Mn4NbTi [P6_3mc, No. 186], spin polarization neglected; r2SCAN; volume 12.6 Å^3/atom
InGa3O6 [Pna21]; r2SCAN; formation enthalpy -1.99 eV per atom
ScTi2Mn [P63/mmc]; r2SCAN; formation enthalpy 0.14 eV per atom
SiTa4 [P4/mbm, No. 127]; r2SCAN; crystallographic density Dx 14.71 g/cc; energy relative to competing phases 101 meV/atom; cohesive energy 7.59 eV per atom; Fermi-level density of states 0.75 per eV per atom
Ag4F12Rb3 [Im-3m, No. 229], (100) face; r2SCAN; surface energy γ 0.36 J/m2
Mn2Ti3N5 [I4/mmm]; r2SCAN; crystallographic density Dx 5.71 g/cc; cohesive energy 5.84 eV per atom; Fermi-level density of states 0.377 per eV per atom
NiO6P2 [C2/c, No. 15]; r2SCAN; bulk modulus 101 GPa
CoS [P4_2/mnm, No. 136]; r2SCAN; formation enthalpy -0.45 eV per atom [expt.: CoS (P63/mmc): formation enthalpy = -82.8 kJ/mol]
ErFe3N4 [P2_1, No. 4]; r2SCAN (remark: 4f moments left out); net magnetic moment μ 0.00 μB per atom
I3La2N [P-1, No. 2]; G0W0@r2SCAN; calculated Eg,dir − Eg (G0W0, no excitonic effects) 0.02 eV
Cu3NiO5 [P-1, No. 2]; HSE06; calculated minimum vertical gap between the valence and conduction bands 1.15 eV; crystallographic density Dx 6.10 g/cc
AlBaSn3 [P2/m, No. 10]; r2SCAN; calculated electronic band gap 0.00 eV
InN3NdV [P4/mmm, No. 123]; r2SCAN; crystallographic density Dx 6.85 g/cc; energy relative to competing phases 158 meV/atom; Fermi-level density of states 0.30 per eV per atom
CsMn2Sb2Tl [P4mm, No. 99]; r2SCAN+rVV10; net magnetic moment μ 0.00 μB per atom
CoGe2La [Cmcm, No. 63]; r2SCAN; bulk modulus 93 GPa
Mn4Fe5 [I4/mmm]; r2SCAN; volume 12.8 Å^3/atom